Simulation summary

- Hf3TaSb4 (R3): PBEsol bulk elastic modulus 130 GPa